Calculated properties

CNbV$_2$ (space group Cmcm, #63), (010) surface / DFT (r2SCAN) / E$_{vac}$ − E$_F$: 4.38 eV
Ni2Al6O11 (space group P-3) / r²SCAN+U / magnetization M: 0.00 μB/atom
Bi2Ni2S5 (space group Cmc21) / r²SCAN+rVV10 / calculated minimum direct band gap: 0.92 eV
O$_4$Se$_2$SrV$_2$ (space group P-1, #2) / DFT (r2SCAN) / volume per atom: 17.5 A^3/atom